Computed values

[r²SCAN+rVV10] TlTe2 (Pnnm): density = 6.97 g/cc, decomposition energy (negative if stable) = 110 meV atom⁻¹, cohesive energy of the solid = 2.53 eV atom⁻¹, density of states at the Fermi level = 0.35 per eV per atom
[r2SCAN] TiFeCo2 (Fm-3m): density = 7.46 g/cc, decomposition energy (negative if stable) = 7 meV atom⁻¹, cohesive energy of the solid = 5.01 eV atom⁻¹, density of states at the Fermi level = 0.46 per eV per atom
[r2SCAN] MnTiW4Se12 (P-6): density = 7.54 g/cc, decomposition energy (negative if stable) = 79 meV atom⁻¹, cohesive energy of the solid = 4.55 eV atom⁻¹, density of states at the Fermi level = 0.19 per eV per atom
[r2SCAN] ScPt6Bi2 (I4mm): density = 15.58 g/cc, decomposition energy (negative if stable) = 54 meV atom⁻¹, cohesive energy of the solid = 5.32 eV atom⁻¹, density of states at the Fermi level = 0.40 per eV per atom
[r2SCAN] Rb2CdO2 (Cm), no spin: density = 4.56 g/cc, cohesive energy of the solid = 2.70 eV atom⁻¹
[r2SCAN] Y3NiPd (P2/m): density = 6.03 g/cc, decomposition energy (negative if stable) = 11 meV atom⁻¹, cohesive energy of the solid = 4.74 eV atom⁻¹, density of states at the Fermi level = 0.77 per eV per atom
[r²SCAN+rVV10] SrLa2Sb2Se3 (P4/nmm): density = 6.18 g/cc, decomposition energy (negative if stable) = 37 meV atom⁻¹, cohesive energy of the solid = 4.90 eV atom⁻¹, density of states at the Fermi level = 0.07 per eV per atom
[r²SCAN+rVV10] Zn9P2Se6 (Imm2): density = 5.18 g/cc, decomposition energy (negative if stable) = 47 meV atom⁻¹, cohesive energy of the solid = 2.88 eV atom⁻¹
[r²SCAN+U] La3Bi5O12 (P1): density = 7.50 g/cc, decomposition energy (negative if stable) = 30 meV atom⁻¹
[r2SCAN] Sc2Zr10Ga4C7I (R-3m): density = 6.20 g/cc, decomposition energy (negative if stable) = 62 meV atom⁻¹, cohesive energy of the solid = 6.32 eV atom⁻¹, density of states at the Fermi level = 0.28 per eV per atom
[r2SCAN] LaTh2Ru3 (P2/c): density = 11.14 g/cc, cohesive energy of the solid = 6.18 eV atom⁻¹, density of states at the Fermi level = 0.65 per eV per atom
[r2SCAN] K2Ir8BeAl5Ge2 (I4/mmm): density = 10.19 g/cc, decomposition energy (negative if stable) = 70 meV atom⁻¹, cohesive energy of the solid = 5.62 eV atom⁻¹, density of states at the Fermi level = 0.40 per eV per atom
[r²SCAN+U] CaFeMoSb2(PO4)6 (R3): density = 3.68 g/cc
[r2SCAN] Tl2HfO3 (Cmcm): density = 9.41 g/cc, decomposition energy (negative if stable) = 93 meV atom⁻¹, cohesive energy of the solid = 5.32 eV atom⁻¹
[r2SCAN] NaBa4Lu3H6O6 (R-3): density = 5.77 g/cc, decomposition energy (negative if stable) = 56 meV atom⁻¹, cohesive energy of the solid = 4.76 eV atom⁻¹
[r²SCAN+rVV10] BaSrSb (I4/mmm): density = 4.76 g/cc, decomposition energy (negative if stable) = -10 meV atom⁻¹, cohesive energy of the solid = 3.43 eV atom⁻¹, density of states at the Fermi level = 0.23 per eV per atom
[r2SCAN] zinc tin diphosphide (ZnSnP2) (Pmc2_1): density = 4.52 g/cc, decomposition energy (negative if stable) = 10 meV atom⁻¹, cohesive energy of the solid = 3.13 eV atom⁻¹; vs measured: ZnSnP2 (chalcopyrite, I-42d): density = 4.527 g/cm³ (X-ray)
[r2SCAN] Si9P4S12 (I-43m): density = 2.15 g/cc, decomposition energy (negative if stable) = 4 meV atom⁻¹, cohesive energy of the solid = 4.23 eV atom⁻¹
[r²SCAN+rVV10] LiAl2PN4 (Pmn2_1): density = 3.12 g/cc, cohesive energy of the solid = 5.35 eV atom⁻¹
[r2SCAN] Li7Nb9O18 (Cm), ISPIN = 1: density = 5.55 g/cc, cohesive energy of the solid = 6.12 eV atom⁻¹, density of states at the Fermi level = 0.123 per eV per atom
[r²SCAN+rVV10] MgAl2SiSb4 (I-4): density = 4.17 g/cc, decomposition energy (negative if stable) = 83 meV atom⁻¹, cohesive energy of the solid = 3.30 eV atom⁻¹
[r2SCAN] Th3PuTiN5 (Imm2): density = 11.15 g/cc, decomposition energy (negative if stable) = 64 meV atom⁻¹, cohesive energy of the solid = 6.66 eV atom⁻¹, density of states at the Fermi level = 0.30 per eV per atom
[r²SCAN+rVV10] NaSr3GaAs2Te2 (P2_1/c): density = 4.64 g/cc, decomposition energy (negative if stable) = 28 meV atom⁻¹, cohesive energy of the solid = 3.71 eV atom⁻¹
[r2SCAN] iron diboride (FeB2) (Pmmn): density = 5.65 g/cc, decomposition energy (negative if stable) = 65 meV atom⁻¹, cohesive energy of the solid = 5.79 eV atom⁻¹, density of states at the Fermi level = 0.18 per eV per atom